Computed values

cubic Mo4Cr3WMn4Al4 [P-43m] by r2SCAN meta-GGA (remark: doubtful: the cell isn't fully relaxed) -> DOS near E_F (about ±0.4 eV) 0.716 states/eV per atom, spin polarization ratio near the Fermi energy -21.39 %, largest atomic spin magnetic moment 2.673 μ_B, E_mix (ref. MoCrMnAl and MoWMnAl, both F-43m) 27.17 meV/atom
monoclinic Sb4Te2Se [C2/m], neutral antimony vacancy (site 4 of 4), 42-atom cell, from the pure elements by r²SCAN+D3(BJ) -> E_form 1.45 eV
cubic In2Si2O7 [Fd-3m], substitutional copper impurity at the silicon site, 1 in 8 by OFR2 -> total spin magnetic moment of the cell 1 μ_B, largest atomic spin magnetic moment 0.409 μ_B
Ag3Al [R-3m], (11-20) surface, 7.2 Å film by PET-OMAD-S (machine-learned potential) -> E_surf 1.18 J m⁻²
orthorhombic indium gallium arsenide (In2GaAs3) [C2221], (110) facet, 5.7 Å film by DFT (PBEsol) -> IP 4.44 eV
monoclinic Si2PN [P2/m] by HSE06 hybrid DFT -> volumetric mass density 2.582 g/cm^3, average nearest-neighbor distance 1.870 Å, mean bond length at the N site for 3-fold coordination 1.799 Å, mean bond length at the P site for 3-fold coordination 2.176 Å
tetragonal Co-Sn compound CoSn2 [I4/mcm], (101) facet, 6.1 Å film by DFT (PBEsol) -> average nearest-neighbor distance 2.575 Å, distance between the top and bottom atomic planes of the slab 4.713 Å, shortest interatomic distance d_min 2.529 Å
orthorhombic Hf-Mn-Zn compound Hf6MnZn5 [Immm], (001) facet, 13.7 Å film by HISS -> work function 4.53 eV